First-principles data

* missing O atom with H added, near the boundary of amorphous Al2O3 on amorphous InGaZnO4, within non-crystalline Al2O3, 2.0 Å from interface no. 1: r2SCAN (remark: one site in one model; not checked against measurements) Eb(H) at constant q = +1 (vs. free H atom, Eb > 0 means bound) 3.65 eV
* inward O diffusion at Cu(100), 1.7 × 10¹⁴ O atoms/cm², migration from the most favorable site no deeper than 2.15 Å to the most favorable one 2.15–4.3 Å deep: BEEF-vdW + harmonic transition-state theory on rescaled rev-vdW-DF2 geometries and vibrations log10 k (k in s⁻¹) at 200 °C 10.3, log10 k (k in s⁻¹) at 300 °C 10.8, log10 k (k in s⁻¹) at 400 °C 11.1
* gaseous Ph, name: phenyl radical: ωB97M-V//ωB97X-D3(BJ) carbon 2p content of the orbital vacated by vertical electron removal 83 %, carbon 2s content of the orbital vacated by vertical electron removal 10 %, hydrogen 1s content of the orbital vacated by vertical electron removal 6 %, rms radius of the hole orbital for vertical ionization 1.4 angstrom
* corundum (alumina), C-on-O substitution, charge +3, spin 1/2, about C1 symmetry, nucleus: O with 4 Al at 1.85 to 2.00 Å, 2.51 Å from the atom with the most spin: HSE06 ¹⁷O hyperfine coupling (Axx + Ayy + Azz)/3 -16.9 MHz, anisotropic ¹⁷O hyperfine coupling constant b (A∥ = a + 2b) -6.69 MHz, ¹⁷O nuclear quadrupole coupling e²Qq/h 2.78 MHz, η 0.29, atomic spin population (Voronoi partitioning) 0.040 electrons, net s-electron spin within the atom's projector augmented-wave sphere 0.002 electrons
* elementary step NiCl* + H* → Ni* + HCl* on NiSi2(111) with Si termination: optB88-vdW//rev-vdW-DF2 (remark: the same calculation in rev-vdW-DF2 missed its lab check; the path may rise further; only an estimate, as no saddle converged) energy barrier measured from the isolated adsorbed reactants 1.32 eV
* alpha-germanium, interstitial O atom, at the measured lattice, charge 0, atom: Ge with 1 O at 1.79 Å and 3 Ge at 2.42 to 2.43 Å, 1.8 Å from the defect: HSE06 ΔSCF on r²SCAN geometries (remark: such values missed their lab check; one k-point can split like atoms by about 0.3 eV; it made Ge-O's shifts about four times too small; r2SCAN's shift here is over 25% off that measured for like bonds) binding-energy shift of the Ge 2p photoemission peak from its position in the defect-free material 0.19 eV
* gaseous GeMe2(NH2), name: amidodimethylgermanium: ωB97M-V//ωB97X-D3(BJ) (remark: not checked against measurements) first vertical ionization energy 7.01 eV, IE_ad 5.92 eV, electron affinity (vertical) 0.49 eV, EA (adiabatic) 1.24 eV, vertical detachment energy of the anion 1.95 eV
* reaction Ru(cymene)(chd)* → Ru(cyclo[C(C(CH3)2)CHCHC(CH3)CHCH])(chd)* + H* on Ru(0001) precovered with 0.6 cymene per nm², 1.59 nm² cell, chd: 1,3-cyclohexadiene, cymene: p-cymene: RPBE//rev-vdW-DF2 (remark: any barrier to entering the layer is left out) apparent activation energy relative to the gas-phase reactant 2.02 eV
* F-43m InAs host with germanium incorporated at 3.12% of the arsenic lattice positions (5.6×10²⁰ cm⁻³), neutral dopants in a periodic supercell, lattice constants fixed at the undoped r2SCAN+rVV10 values, without SOC: TASK on r²SCAN geometries (remark: not checked against measurements) penetration of the Fermi level into the valence band of the impurity-free host with as many holes in a uniform negative background 0.187 eV
* cobalt disilicide(112) slab, unreconstructed fluorite lattice, miscut from (111), terraces capped by a whole Si-Co-Si triple layer, second most favourable edge in PBEsol with chemical potentials halfway between their limits, 5-coordinate Si as the most undercoordinated atom, bulk stoichiometry preserved: r²SCAN+rVV10 on rescaled PBEsol geometries (remark: not checked against measurements) specific surface energy 2.41 J/m^2
* amorphous In-Ga-O with In:Ga = 2:1, Ga atom (bonded to 5 O; 3.92 Å from the defect) at interstitial H (charge +1; as a hydroxyl; nearest metals In at 2.5 Å, In at 2.6 Å, Ga at 2.6 Å, In at 2.6 Å and In at 2.7 Å): r2SCAN (remark: such values missed their lab check; a learned potential made the glass) ⁷¹Ga NMR quadrupolar coupling parameter C_Q 10.0 MHz, quadrupole asymmetry parameter η 0.68
* the reaction CH2NH2* → CH2NH* + H* on Ru/Si-terminated CsCl-type RuSi(110): r²SCAN+rVV10//rev-vdW-DF2 (remark: the same calculation in rev-vdW-DF2 missed its lab check) barrier height from the adsorbed reactant to the transition state 1.42 eV
* Al–Ru pair (neutral atoms, isolated), lowest-energy state found, classical scattering from the repulsive branch, as a function of c.m. collision energy: scalar-relativistic CCSD(T) (remark: not checked against measurements; a point of its curve is missing) diffusion cross section at 100 eV 3.59 Å²
* one O atom replacing one Al atom 2.3 Å under the Al-terminated (001) face of theta-phase CuAl2, O shifts off the site during geometry optimization: BEEF-vdW on rescaled rev-vdW-DF2 geometries (remark: the same calculation in rev-vdW-DF2 missed its lab check on pure metals; metastable, as the impurity lies lower away from the site) E_sub (O from H2O(g) − H2(g), Al to Al(s)) -0.34 eV, impurity segregation energy, E(this site) − E(same site type 4.7 Å deep) 0.11 eV
* Si–O bond rupture in the SiF3-OSi(NH2)3 cluster model of silicon oxynitride on reaction with H2O in aqueous medium, neat H₂O, 3 added explicit H₂O, associative route other than the lowest-lying one located: ωB97M-V/C-PCM//B3LYP-D4 (remark: this method missed its lab check) effective activation Gibbs energy at 25 °C (maximum rise above the lowest preceding minimum, reactants included) 61.8 kJ/mol
* amorphous HfO2 network, reaction Hf-O + NH3 → Hf-NH2 + H-O of one molecule with one Hf-O bond, one Hf–O bond (3.55 Å, chosen for a low saddle-point energy), Hf under attack 6-fold coordinated by O, leaving O 3-fold by Hf at 85°, 95° and 126° to the bond: rev-vdW-DF2 on r²SCAN+rVV10 geometries (remark: not checked against measurements; a learned potential made the glass; other bonds change too; the search is unsure in glasses with a metal; counted from a lower form of the glass) insertion energy of the intact molecule from the gas phase to a site beside the bond in the empty glass 0.46 eV
* a free-standing (110) film of 16 cation layers cut from zinc blende (F-43m) GaN, indexed on a 4.5 × 4.5 × 4.5 Å cell, bare: r²SCAN+rVV10 (remark: not checked against measurements; the k-mesh can miss a band edge) VBM depth below the mean vacuum level of the two faces 5.98 eV, electron affinity χ (two-surface average) 4.06 eV, theoretical bandgap (counting any surface states) 1.92 eV
* a free-standing (110) film of 12 cation layers cut from anatase (I41/amd) TiO2, bare: r²SCAN+rVV10 (remark: not checked against measurements) mean cation–anion bond length in cation layer 1 (numbered from the surface, average of the two faces) 1.812 angstrom, mean cation–anion bond length in cation layer 2 (numbered from the surface, average of the two faces) 1.958 angstrom, mean cation–anion bond length in cation layer 3 (numbered from the surface, average of the two faces) 1.929 angstrom, mean cation–anion bond length in cation layer 4 (numbered from the surface, average of the two faces) 1.950 angstrom, mean cation–anion bond length in cation layer 5 (numbered from the surface, average of the two faces) 1.941 angstrom, mean cation–anion bond length in cation layer 6 (numbered from the surface, average of the two faces) 1.944 angstrom
* gaseous TiF4(PMe3), name: tetrafluoro(trimethylphosphine)titanium: binary-encounter-Bethe (BEB) theory on Hartree-Fock orbitals with an ωB97M-V threshold (remark: not checked against measurements; Hartree-Fock's electronic state may differ from DFT's) total cross section for ionization by electron impact at 70 eV 16.7 Å², total cross section for ionization by electron impact at 100 eV 17.1 Å², total cross section for ionization by electron impact at 200 eV 14.6 Å², total cross section for ionization by electron impact at 500 eV 9.16 Å², total cross section for ionization by electron impact at 1000 eV 5.71 Å²
* amorphous Ga-Zn-O with Ga:Zn = 1:1, O atom (neighbours Ga at 1.89 Å (which has 4 O), Ga at 1.94 Å (4 O), Zn at 2.05 Å (5 O), Ga at 2.26 Å (5 O); 3.7 Å from the defect) at an O vacancy holding one H (charge +1; as H on metal; the missing O was bonded to 2 Ga and 2 Zn; nearest metals Zn at 1.6 Å, Zn at 1.9 Å, Ga at 3.1 Å, Zn at 3.1 Å and Ga at 3.2 Å): HSE06 ΔSCF on r²SCAN geometries (remark: not checked against measurements; a learned potential made the glass; includes a lasting rearrangement of the glass; without the cell's charged background, about 0.2 eV higher per unit of positive charge) EB(O 1s) − ⟨EB(O 1s, defect-free film)⟩ 0.39 eV
* titanium aluminide (P4/mmm), interstitial S atom, p(H2S) = p(H2) = 1 bar, assuming no compound formation: r2SCAN (remark: not checked against measurements; run without spin, though r2SCAN would give the crystal moments) log₁₀ solubility of S (S/host atomic ratio) at 100 °C -11.6, log₁₀ solubility of S (S/host atomic ratio) at 400 °C -7.8, log₁₀ solubility of S (S/host atomic ratio) at 800 °C -6.0
* dissociative attachment of a free electron to Mo(O)H2 (gas phase, products Mo(O)H⁻ and H): CCSD(T)//ωB97X-D3(BJ) (remark: not checked against measurements; some of this molecule's thresholds have a large triples correction; a ground state's spin is unsure) thermochemical threshold Eth(0 K) 1.77 eV
* SiCl3N(C(CH3)(NCH(CH3)2))(CH(CH3)2)* → SiCl2N(C(CH3)(NCH(CH3)2))(CH(CH3)2)* + Cl* on the Co/Si-terminated CoSi(100) surface: RPBE//rev-vdW-DF2 (remark: not checked against measurements; a lower, chelated state may have been missed) ΔE of reaction with adsorbates at infinite separation -1.14 eV
* cleavage of the Si–C bond in SiF3-CH3, a molecular model of low-k organosilicate glass, by the OH⁻ ion in water, extra explicit waters: 6, etchant: 1 M, mechanism: associative: ωB97M-V/SMD//B3LYP-D4 (remark: this method missed its lab check) electronic energy of the pre-reaction complex with respect to the separated reactants -14.9 kJ/mol, ΔEel(separated reactants → TS1, Si–O formation + H transfer) -8.7 kJ/mol, ΔE_elec of the intermediate (adduct) vs. separated reactants -117.3 kJ/mol, electronic energy of the second transition state relative to the separated reactants (Si-O forms, Si-C breaks and H transfer) 30.2 kJ/mol, E_elec(PC) rel. to isolated reactants -209.5 kJ/mol